the surface reaction cyclo[CCCH₂CH₂CCHCH₂CH](ads) → cyclo[CCCH₂CH₂CCCH₂CH](ads) + H(ads) on Ru(0001) was studied in rev-vdW-DF2, where its C-H distance in the transition state (breaking bond) equals 1.50 Å, its magnitude of the transition state's imaginary frequency (rigid slab) equals 798 cm-1, its net Bader charge on the adsorbate in the transition state equals -1.01 e and its zero-point correction to the forward barrier equals -0.11 eV.
Within transition-state theory on r²SCAN+rVV10, the reaction O-[C5H13O2Si]* + MoO2Cl2 → O-MoO2Cl* + [C5H13O2Si]Cl at a full inhibitor layer of trimethoxy(propyl)silane (bound by Si(nPr)(OMe)3 + H* → SiC5H13O2* + CH4O; 0.7 per nm²) on methylated a-SiO₂ (SiOCH model) with 2.8 Si-CH₃ and 1.4 OH per nm² (1.45 nm² periodic slab, gas held at 10 Pa) (remark: not checked against measurements; one patch of a glass that a learned potential made; the slab may have a lower form; with estimated vibrations) is found to have a log10 of the prefactor of the reaction from the adsorbed state in s⁻¹ (400 °C) of 13.2 and a log10 of the rate constant of the reaction from the adsorbed state in s⁻¹ (400 °C) of 2.6.
the surface reaction BH₂I_ads → BH₂_ads + I_ads on single-crystal Mo(321) was studied in r²SCAN+rVV10//rev-vdW-DF2 (remark: the same calculation in rev-vdW-DF2 missed its lab check; no saddle was found on the path), where its energy of the proposed path's top above the adsorbed reactant equals 0.00 eV and its energy of the proposed path's top relative to the gas-phase reactant equals -3.64 eV.
SiMe3(NMe2) adsorbed on Ge(100)-(2×1), with one H on each dimer atom (coverage 0.78 × 10¹⁴ cm⁻², molecular state) was studied in r²SCAN+rVV10 (remark: not checked against measurements), where its adsorption energy (negative if bound) equals -0.47 eV.